Computed values

crystal; symmetry; case; expt.; method; remark; result
alpha-SrSiO3; No. 15; -1.5% isotropic strain within the (010) plane; -; DFT-r2SCAN; doubtful; hole effective mass (harmonic mean over directions) 4.721 mₑ
Ge3Sn2S2Te3; R3m; -; -; DFT-PBEsol; doubtful: the gap is so narrow that the bands may be inverted; hole effective mass (harmonic mean over directions) 0.444 mₑ
CsSbF4; No. 5; -; -; DFT-PBEsol; doubtful; hole effective mass (harmonic mean over directions) 4.744 mₑ
Pb3HfTi2O9; Pm; -; -; DFT-r2SCAN; doubtful; hole effective mass (harmonic mean over directions) 0.541 mₑ
SiC; No. 156; +0.75% shear deformation between [11-20] and [0001]; SiC (6H, P63mc): hole mass = 1 m_e (p-type, Hall measurements); DFT-r2SCAN; -; "hole effective mass (harmonic mean over directions) 0.618 mₑ; median photon energy hν for optical transitions 8.004 eV; energy difference ΔE with respect to the unstrained lattice 0.317 meV per atom; shear stress component 1.308 GPa"
MgZn3Cd6S2Te8; P1; -; -; DFT-r2SCAN; -; hole effective mass (harmonic mean over directions) 0.455 mₑ
Pb4Al6O12Te; No. 217; -; -; DFT-PBEsol; doubtful; hole effective mass (harmonic mean over directions) 2.202 mₑ
Cd4HgS4Te; No. 44; -; -; TASK; doubtful; hole effective mass (harmonic mean over directions) 0.412 mₑ
C16H10HgN4O2; No. 2; -; -; r2SCAN+D3(BJ); -; "hole effective mass (harmonic mean over directions) 1.753 mₑ; VRH shear modulus G 6.98 GPa; aggregate Young's modulus Y (VRH) 18.35 GPa; Poisson's ratio ν_H in the Hill approximation 0.314"
C11H17NO3; No. 1; -0.75% strain applied along the [001] axis; -; rVV10; doubtful; hole effective mass (harmonic mean over directions) 4.401 mₑ
InGaAl8As4P6; No. 6; +1.5% isotropic strain within the (001) plane; -; GLLB-SC; -; hole effective mass (harmonic mean over directions) 0.316 mₑ
chalcopyrite-type ZnSiP2; -; -0.8% isotropic strain within the (110) plane; unstrained ZnSiP2 (I-42d): hole mass = 0.4 m_e; N12; -; "hole effective mass (harmonic mean over directions) 0.307 mₑ; energy difference ΔE with respect to the unstrained lattice 1.688 meV per atom; mean biaxial stress (tension positive) -1.679 GPa"
corundum-type In2O3; -; +0.75% shear deformation between [0001] and [1-100]; -; GLLB-SC; doubtful; hole effective mass (harmonic mean over directions) 1.523 mₑ
COSe; R3m; on the lattice of COS; -; PBEsol+D3(BJ); -; hole effective mass (harmonic mean over directions) 2.385 mₑ
WMo3Se8; No. 187; -; -; GFN1-xTB (tight binding); doubtful: it relaxed to a cell whose proportions differ from the given one's by over 8%; hole effective mass (harmonic mean over directions) 0.818 mₑ
AlPSiS; No. 156; -; -; r2SCAN+D3(BJ); -; "hole effective mass (harmonic mean over directions) 0.552 mₑ; VRH shear modulus G 23.67 GPa; aggregate Young's modulus Y (VRH) 58.86 GPa; elastic tensor component C11 151.4 GPa; elastic tensor component C12 32.85 GPa"